{"formula": "ordered Cd0.25Hg0.75Se0.25Te0.75", "sg": "R3m", "xc": "DFT (LDA)", "remark": "doubtful: it includes the strain energy of another functional's geometry", "E_form [eV atom⁻¹]": -0.17}
{"formula": "MoPd3Zn2", "sg": "P4/mmm", "xc": "DFT (r2SCAN)", "E_form [eV atom⁻¹]": -0.37}
{"formula": "Ga4BAs4Sb", "sg": "R3m", "xc": "hybrid DFT (HSE06)", "remark": "doubtful: it includes the strain energy of another functional's geometry", "E_form [eV atom⁻¹]": -0.17}
{"formula": "Ti2Ru", "sg": "I4/mmm", "xc": "rev-vdW-DF2", "remark": "doubtful: it includes the strain energy of another functional's geometry", "E_form [eV atom⁻¹]": -0.53}
{"formula": "double perovskite strontium aluminum niobate", "xc": "optB88-vdW", "E_form [eV atom⁻¹]": -3.42}
{"formula": "ordered Mg0.5Cd0.5SiSbP", "sg": "C2", "xc": "PBEsol+D3(BJ)", "E_form [eV atom⁻¹]": -0.05}
{"formula": "Ni6InSb", "sg": "P-6m2", "xc": "MS2", "remark": "doubtful: it includes the strain energy of another functional's geometry", "E_form [eV atom⁻¹]": -0.10}
{"formula": "Sc3CoAl3Ge2", "sg": "P-62m", "xc": "GAM", "E_form [eV atom⁻¹]": -0.49}